First-principles data

We ran SevenNet-l3i5 (machine-learned potential) on a LiBeIrCu(110) slab in F$\bar{4}$3m (7.8 Å film) and found that its specific surface energy is 1.27 J/m^2.

When a FeB-type titanium monosilicide(001) slab in Pnma (7.4 Å film) is calculated with DFT (LDA) (remark: doubtful: it includes the strain energy of another functional's geometry), the specific surface energy is 2.93 J/m^2.

When a w-indium nitride(11$\bar{2}$0) slab (5.3 Å film) is calculated with revPBE+D3(BJ) (remark: doubtful: it includes the strain energy of another functional's geometry), the specific surface energy is 1.69 J/m^2.

We ran DFT-PBE on the (100) surface of ZrTiO4 in C2 (7.3 Å film) (remark: doubtful: it includes the strain energy of another functional's geometry) and found that its specific surface energy is 0.84 J/m^2.

When an Al$_{5}$PAs$_{3}$Sb(11$\bar{2}$0) slab in R3m (8.1 Å film) is calculated with DFT-PBEsol, the specific surface energy is 0.72 J/m^2.

When a ZrSiC$_{2}$(10$\bar{1}$0) slab in P6$_{3}$mc (5.7 Å film) is calculated with DFT-PBE (remark: doubtful: it includes the strain energy of another functional's geometry), the specific surface energy is 1.28 J/m^2.

When a ScGaN$_{2}$(11$\bar{2}$0) slab in P3m1 (5.1 Å film) is calculated with DFT-PBEsol (remark: doubtful: it includes the strain energy of another functional's geometry), the specific surface energy is 1.63 J/m^2.

We ran DFT (r2SCAN) on the (0001) surface of WSn2 in P6222 (12.5 Å film) and found that its specific surface energy is 0.97 J/m^2.